Calculated properties

Q: What does PBEsol give for ordered Sn-for-Si substitution (1 per 8 Si sites) in Si (silicon) [Fd3̄m] (charge-neutral Si₇Sn cell with P4̄3m symmetry, sheared on the (111) plane in the [112̄] direction, remaining stresses relaxed to zero)?
A: The true shear stress (at 1.4% shear strain) is 0.63 GPa, the true shear stress (at 3.5% shear strain) is 1.51 GPa, the true shear stress (at 7% shear strain) is 2.77 GPa, the true shear stress (at 10.5% shear strain) is 3.76 GPa, the true shear stress (at 14% shear strain) is 4.48 GPa and the true shear stress (at 17.5% shear strain) is 4.91 GPa.

Task: estimate the r²SCAN result for an ordered alloy with Y on 1 of 2 Al sites in AlN [P63mc] (wurtzite structure, neutral AlYN2 cell of symmetry P3m1, Y fills whole (0001) planes, in shear on (10-10) along [-12-10], other stresses relaxed).
Answer: true shear stress (at 1.4% shear strain) 0.75 GPa, true shear stress (at 3.5% shear strain) 1.85 GPa, true shear stress (at 7% shear strain) 3.45 GPa, true shear stress (at 10.5% shear strain) 4.66 GPa, true shear stress (at 12.2% shear strain) 5.07 GPa and true shear stress (at 14% shear strain) 5.36 GPa

Task: estimate the RPBE result for CoSi2 [Fm-3m] (fluorite-type structure, under a constant hydrostatic pressure of 8 GPa, in shear on (001) along [110], other stresses relaxed, stress and strain counted from the hydrostatic state) (remark: the structure may change to another form before the highest stress; past the first instability in r2SCAN).
Answer: true shear stress (at 14.9% shear strain) 9.46 GPa, true shear stress (at 15.8% shear strain) 9.78 GPa, true shear stress (at 17.5% shear strain) 11.3 GPa, true shear stress (at 21% shear strain) 15.1 GPa, true shear stress (at 24.5% shear strain) 18.7 GPa and true shear stress (at 28% shear strain) 22.0 GPa

Task: estimate the r²SCAN result for Cu [Fm-3m] (in shear on (111) along [11-2], other stresses relaxed).
Answer: true shear stress (at 1.4% shear strain) 0.50 GPa, true shear stress (at 3.5% shear strain) 1.12 GPa, true shear stress (at 7% shear strain) 1.88 GPa, true shear stress (at 10.5% shear strain) 2.27 GPa, true shear stress (at 12.2% shear strain) 2.35 GPa and true shear stress (at 14% shear strain) 2.34 GPa

Q: What does RPBE give for WSi₂ (tungsten disilicide) [I4/mmm] (C11b crystal, shear plane (010), shear direction [100], cell otherwise free to relax)?
A: The true shear stress (at 1.4% shear strain) is 2.74 GPa, the true shear stress (at 3.5% shear strain) is 6.79 GPa, the true shear stress (at 7% shear strain) is 13.2 GPa, the true shear stress (at 10.5% shear strain) is 19.1 GPa and the true shear stress (at 14% shear strain) is 24.2 GPa.

Q: What does RPBE give for ordered Sc-for-Ga substitution (1 per 2 Ga sites) in GaN (gallium nitride) [P6₃mc] (WZ, GaScN₂ cell, P3m1, net charge 0, full Sc (0001) planes, pure shear on the (101̄0)[1̄21̄0] slip system, other σij relaxed)?
A: The true shear stress (at 21% shear strain) is 8.16 GPa, the true shear stress (at 22.8% shear strain) is 8.04 GPa and the true shear stress (at 24.5% shear strain) is 7.74 GPa.

Q: What does RPBE give for Ga₂O₃ (gallium oxide) [C2/m] (β-Ga2O3 structure, b < c < a, β = 104°, (100)[001] shear, other stress components relaxed)?
A: The true shear stress (at 18.4% shear strain) is 12.3 GPa and the true shear stress (at 18.8% shear strain) is 12.3 GPa.

Task: estimate the RPBE result for GaAs [F-43m] (in shear on (001) along [100], other stresses relaxed).
Answer: true shear stress (at 1.4% shear strain) 0.68 GPa, true shear stress (at 3.5% shear strain) 1.70 GPa, true shear stress (at 7% shear strain) 3.38 GPa, true shear stress (at 10.5% shear strain) 5.00 GPa, true shear stress (at 14% shear strain) 6.48 GPa and true shear stress (at 17.5% shear strain) 7.74 GPa

Task: estimate the RPBE result for InP (indium phosphide) [F4̄3m] (fully relaxed (111)[1̄1̄2] shear deformation).
Answer: true shear stress (at 21% shear strain) 5.95 GPa, true shear stress (at 24.5% shear strain) 6.72 GPa and true shear stress (at 28% shear strain) 7.25 GPa

Task: estimate the RPBE result for C (carbon) [Fd3̄m] (fully relaxed (001)[100] shear deformation).
Answer: true shear stress (at 21% shear strain) 99.6 GPa, true shear stress (at 24.5% shear strain) 110.3 GPa and true shear stress (at 28% shear strain) 118.2 GPa

Q: What does r²SCAN give for SiO2 [P3121] (α-quartz structure, in shear on (01-11) along [2-1-10], other stresses relaxed) (remark: the indices depend on the axes' setting, which may be turned 180° about c from the usual one)?
A: The true shear stress (at 21% shear strain) is 9.79 GPa, the true shear stress (at 24.5% shear strain) is 12.0 GPa, the true shear stress (at 28% shear strain) is 13.8 GPa, the true shear stress (at 29.8% shear strain) is 14.1 GPa, the true shear stress (at 31.5% shear strain) is 13.9 GPa and the true shear stress (at 35% shear strain) is 13.6 GPa.

Q: What does r²SCAN give for Pt (platinum) [Fm3̄m] (fully relaxed (001)[110] shear deformation) (remark: a lower, probably false magnetic state was set aside; sensitive to the electronic smearing; past the first instability in r2SCAN)?
A: The true shear stress (at 7% shear strain) is 3.03 GPa, the true shear stress (at 10.5% shear strain) is 3.74 GPa, the true shear stress (at 11.4% shear strain) is 3.87 GPa, the true shear stress (at 12.2% shear strain) is 3.97 GPa, the true shear stress (at 14% shear strain) is 4.06 GPa and the true shear stress (at 15.8% shear strain) is 3.97 GPa.

Task: estimate the r²SCAN result for Ir (iridium) [Fm3̄m] (fully relaxed (110)[001] shear deformation) (remark: past the first instability in r2SCAN).
Answer: true shear stress (at 14% shear strain) 33.9 GPa, true shear stress (at 17.5% shear strain) 38.0 GPa, true shear stress (at 21% shear strain) 40.1 GPa, true shear stress (at 24.5% shear strain) 40.6 GPa, true shear stress (at 26.2% shear strain) 40.0 GPa and true shear stress (at 28% shear strain) 38.5 GPa

Task: estimate the RPBE result for CeO2 [Fm-3m] (fluorite-type structure, in shear on (111) along [11-2], other stresses relaxed).
Answer: true shear stress (at 1.4% shear strain) 0.97 GPa, true shear stress (at 3.5% shear strain) 2.40 GPa, true shear stress (at 7% shear strain) 4.57 GPa, true shear stress (at 10.5% shear strain) 6.46 GPa, true shear stress (at 14% shear strain) 8.03 GPa and true shear stress (at 17.5% shear strain) 9.26 GPa

Q: What does r²SCAN give for SiC [F-43m] (in shear on (111) along [11-2], other stresses relaxed)?
A: The true shear stress (at 1.4% shear strain) is 2.27 GPa, the true shear stress (at 3.5% shear strain) is 5.49 GPa, the true shear stress (at 7% shear strain) is 10.3 GPa, the true shear stress (at 10.5% shear strain) is 14.5 GPa, the true shear stress (at 14% shear strain) is 18.1 GPa and the true shear stress (at 17.5% shear strain) is 21.1 GPa.

Task: estimate the PBEsol result for Al₃Sc (scandium trialuminide) [Pm3̄m] (L12 structure, in shear on (111) along [11-2], other stresses relaxed).
Answer: true shear stress (at 14% shear strain) 6.27 GPa, true shear stress (at 17.5% shear strain) 6.57 GPa, true shear stress (at 19.9% shear strain) 6.72 GPa, true shear stress (at 21% shear strain) 6.71 GPa, true shear stress (at 22.8% shear strain) 6.49 GPa and true shear stress (at 24.5% shear strain) 5.93 GPa

Q: What does RPBE give for Ta [Im-3m] (in shear on (112) along [11-1], other stresses relaxed)?
A: The true shear stress (at 1.4% shear strain) is 0.74 GPa, the true shear stress (at 3.5% shear strain) is 1.92 GPa, the true shear stress (at 7% shear strain) is 3.70 GPa, the true shear stress (at 8.8% shear strain) is 4.28 GPa and the true shear stress (at 10.5% shear strain) is 4.42 GPa.

Task: estimate the RPBE result for CaF₂ (calcium fluoride) [Fm3̄m] (CaF2-type, under pure shear stress on (001) along [100]) (remark: past the first instability in r2SCAN).
Answer: true shear stress (at 45.5% shear strain) 6.28 GPa and true shear stress (at 49% shear strain) 6.05 GPa

Q: What does PBEsol give for ZnO [P63mc] (wurtzite structure, in shear on (11-22) along [-1-123], other stresses relaxed)?
A: The true shear stress (at 1.4% shear strain) is 0.64 GPa, the true shear stress (at 3.5% shear strain) is 1.60 GPa, the true shear stress (at 7% shear strain) is 3.13 GPa, the true shear stress (at 10.5% shear strain) is 4.54 GPa, the true shear stress (at 14% shear strain) is 5.76 GPa and the true shear stress (at 17.5% shear strain) is 6.72 GPa.

Q: What does PBEsol give for TaN [P-6m2] (WC-type structure, under a constant hydrostatic pressure of 4 GPa, in shear on (0001) along [1-100], other stresses relaxed, stress and strain counted from the hydrostatic state)?
A: The true shear stress (at 1.4% shear strain) is 3.70 GPa, the true shear stress (at 3.5% shear strain) is 9.18 GPa, the true shear stress (at 7% shear strain) is 17.8 GPa, the true shear stress (at 10.5% shear strain) is 25.2 GPa, the true shear stress (at 12.2% shear strain) is 27.9 GPa and the true shear stress (at 14% shear strain) is 29.6 GPa.

Task: estimate the r²SCAN result for W [Im-3m] (in shear on (112) along [11-1], other stresses relaxed).
Answer: true shear stress (at 1.4% shear strain) 2.44 GPa, true shear stress (at 3.5% shear strain) 5.96 GPa, true shear stress (at 7% shear strain) 11.3 GPa, true shear stress (at 10.5% shear strain) 15.6 GPa, true shear stress (at 14% shear strain) 18.5 GPa and true shear stress (at 17.5% shear strain) 20.6 GPa

Q: What does r²SCAN give for MoSi2 [I4/mmm] (C11b structure, in shear on (001) along [110], other stresses relaxed)?
A: The true shear stress (at 21% shear strain) is 35.5 GPa, the true shear stress (at 24.5% shear strain) is 36.5 GPa, the true shear stress (at 26.2% shear strain) is 35.9 GPa and the true shear stress (at 28% shear strain) is 32.1 GPa.

Q: What does PBEsol give for ZrB₂ (zirconium diboride) [P6/mmm] (AlB₂-type, (101̄0)[0001] shear, other stress components relaxed)?
A: The true shear stress (at 1.4% shear strain) is 3.73 GPa, the true shear stress (at 3.5% shear strain) is 9.28 GPa, the true shear stress (at 7% shear strain) is 18.2 GPa, the true shear stress (at 10.5% shear strain) is 26.6 GPa, the true shear stress (at 14% shear strain) is 34.2 GPa and the true shear stress (at 17.5% shear strain) is 40.7 GPa.

Task: estimate the PBEsol result for NbN (niobium nitride) [Fm3̄m] (fully relaxed (111)[112̄] shear deformation) (remark: in r2SCAN the structure is unstable, or nearly so, even before it's strained).
Answer: true shear stress (at 1.4% shear strain) 2.02 GPa, true shear stress (at 3.5% shear strain) 5.32 GPa, true shear stress (at 7% shear strain) 10.1 GPa, true shear stress (at 8.8% shear strain) 12.1 GPa, true shear stress (at 9.6% shear strain) 12.6 GPa and true shear stress (at 10.5% shear strain) 12.7 GPa